Computed values

Crystal & System & Functional & Remark & Result \\
\hline
2H-MoSe2 (P63/mmc) with Tc on 4.17% of the Mo sites (6.7×10²⁰ cm⁻³) & bulk layered crystal, periodic array of neutral dopants, at the undoped r2SCAN+rVV10 lattice, site symmetry mm2, no spin-orbit coupling & r2SCAN on r2SCAN+rVV10 geometries & not checked against measurements; another form is close in energy, and other methods may prefer it & theoretical mean height above the valence band edge of the majority-spin impurity band in the forbidden gap 0.66 eV; theoretical in-gap impurity band minimum above the VBM (majority spin) 0.50 eV; theoretical height of the majority-spin in-gap dopant band top above the VB edge 0.73 eV; electron occupancy of the in-gap impurity band in the majority-spin channel 100 %; proportion of the impurity-induced majority-spin gap states residing on technetium 28 %; degree of localisation of the majority-spin in-gap impurity band on the atoms neighbouring Tc 14 % \\
In-site-doped InGaZnO4 (R3m, Nb/(Nb + In) = 6.25 at.%, N_Nb = 7.7×10²⁰ cm⁻³) & Ga–Zn layer-segregated crystal, periodically repeated neutral dopant, fixed undoped r2SCAN cell, 3m-symmetric site, no spin–orbit coupling & TASK on r2SCAN geometries & not checked against measurements; another form is close in energy, and other methods may prefer it; dopant states pin the Fermi level, so the carrier count is an estimate & theoretical mean height above the valence band edge of the majority-spin impurity band in the forbidden gap 2.60 eV; theoretical in-gap impurity band minimum above the VBM (majority spin) 2.52 eV; theoretical height of the majority-spin in-gap dopant band top above the VB edge 2.61 eV; electron occupancy of the in-gap impurity band in the majority-spin channel 100 %; proportion of the impurity-induced majority-spin gap states residing on niobium 77 %; degree of localisation of the majority-spin in-gap impurity band on the atoms neighbouring Nb 9 % \\
P6₃mc phase of ZnO with 1.39% of its zinc atoms replaced by manganese (5.9×10²⁰ cm⁻³) & periodically doped with neutral impurities, r2SCAN cell parameters from before doping, excluding SOC & TASK on r2SCAN geometries & not checked against measurements & theoretical mean height above the valence band edge of the majority-spin impurity band in the forbidden gap 0.62 eV; theoretical in-gap impurity band minimum above the VBM (majority spin) 0.60 eV; theoretical height of the majority-spin in-gap dopant band top above the VB edge 0.65 eV; electron occupancy of the in-gap impurity band in the majority-spin channel 100 %; proportion of the impurity-induced majority-spin gap states residing on manganese 60 %; degree of localisation of the majority-spin in-gap impurity band on the atoms neighbouring Mn 26 % \\